Formula	Space group	Case	Method	Remark	Energy per atom referenced to the I41/amd structure [meV atom⁻¹]
LaNaS₂	I4₁/amd	orthorhombic Fdd2 starting geometry	DFT (PBE)	doubtful: it includes the strain energy of another functional's geometry	0.04
Sc₂MgS₄	Fd3̄m	starting from the I4̄2d structure	DFT-LDA	-	0.000
ZnCaO₂	P3m1	-	DFT (PBE)	doubtful: it includes the strain energy of another functional's geometry	46.71
epsilon-In₂S₃	-	-	PET-MAD-S 1.6 (machine-learned potential)	-	27.48
CuCr2S4	C2/m	-	DFT-LDA	not the ground state; doubtful: it includes the strain energy of another functional's geometry	14.28